{"formula": "Ba5Si2Te", "sg": "I4/mcm", "xc": "r2SCAN meta-GGA", "G [GPa]": 13.3, "elastic modulus (E) [GPa]": 33.9, "negative ratio of transverse to axial strain": 0.27, "mass per unit volume [g/cm3]": 4.66, "bulk modulus B [GPa]": 24.0, "universal elastic anisotropy index": 0.75}